First-principles data

- UNiB4 (I4/mmm), P substituting for B (3-fold site), 1 in 32: SevenNet-0 (machine-learned potential) ΔE_sub 0.3 eV
- Hf3NbCN2 (I4mm), O substituting for C, 1 in 5: HSE (remark: doubtful: it includes the strain energy of another functional's geometry) ΔE_sub -2.1 eV
- monoclinic Lu2SiO5 (P2_1/c), Ge_Si center, 1 in every 4 substituted: optB86b-vdW (remark: doubtful: it includes the strain energy of another functional's geometry) ΔE_sub 3.9 eV
- monoclinic ordered CdS0.75Se0.25 (C2/m), Br_S center (site 2 of 2), 1 in every 12 substituted: PET-MAD-S 1.6 (machine-learned potential) ΔE_sub -0.6 eV
- Hf3Zr3C2N4 (P3m1), Ge substituting for C (next to 6 Zr), 1 in 6: GGA-PBEsol ΔE_sub 3.5 eV
- trigonal NbGe2 (P3_212), vanadium at the niobium position, 1 in every 9 substituted: r²SCAN+SOC (remark: doubtful: it includes the strain energy of another functional's geometry) ΔE_sub 0.8 eV
- L12 TiIr3, Mn_Ti center, 1 in every 8 substituted: rMS-RPBEl (remark: doubtful) ΔE_sub 2.4 eV
- rhombohedral CdInAsS (R3m), Cu_Cd center, 1 in every 7 substituted: HSE ΔE_sub 1.6 eV
- cubic TiRh3 (Pm-3m), Au_Rh center, 1 in every 24 substituted: PET-OMat-S (machine-learned potential) ΔE_sub 0.3 eV
- AlSnO3 (P-31m), Cd substituting for Al, 1 in 6: r²SCAN+D3(BJ) ΔE_sub 8.2 eV
- cubic VMoMn4 (F-43m), Co_Mn center, 1 in every 16 substituted: GGA-PBEsol ΔE_sub 0.0 eV
- cubic MgZrIrCo (F-43m), Pt_Co center, 1 in every 8 substituted: PET-OMat-S (machine-learned potential) ΔE_sub -1.4 eV